DFT results

We ran DFT (r2SCAN) on RuSi (ruthenium monosilicide) (Pm-3m, #221) (under [221] uniaxial tensile stress) and found that its length of the most stretched Ru–Si bond at 0% tensile strain is 2.523 angstrom, its length of the most stretched Ru–Si bond at 1% tensile strain is 2.547 angstrom, its length of the most stretched Ru–Si bond at 2.5% tensile strain is 2.583 angstrom and its length of the most stretched Ru–Si bond at 5% tensile strain is 2.646 angstrom.